First-principles data

1. AlMg<sub>2</sub>SbSe<sub>5</sub> [P3m1, no. 156]: r2SCAN meta-GGA mean atomic volume 24.4 Å^3/atom
2. CuSe<sub>2</sub>O<sub>5</sub> [C2/c, no. 15]: r²SCAN+rVV10 calculated smallest direct band-gap energy E<sub>g</sub>,dir 1.87 eV
3. CuAgCs<sub>2</sub>Br<sub>6</sub> [I4/mmm, no. 139]: r²SCAN+rVV10 net spin moment 0.00 μ_B/atom
4. GaReSi [P4/nmm, no. 129]: DFT (PBE) calculated smallest direct band-gap energy E<sub>g</sub>,dir 0.85 eV
5. Pb<sub>2</sub>TlKS<sub>3</sub> [C2/m, no. 12]: r²SCAN+rVV10 net spin moment 0.00 μ_B/atom
6. NiCuCs<sub>3</sub>O<sub>5</sub> [C2/m, no. 12]: r2SCAN meta-GGA ΔH<sub>f</sub> -1.17 eV atom⁻¹
7. La<sub>2</sub>RbI<sub>5</sub> [I4/mcm, no. 140]: HSE06+D3 ΔH<sub>f</sub> -1.63 eV atom⁻¹
8. Mo<sub>2</sub>LuLiO<sub>8</sub> [C2/m, no. 12]: r²SCANh mean atomic volume 14.4 Å^3/atom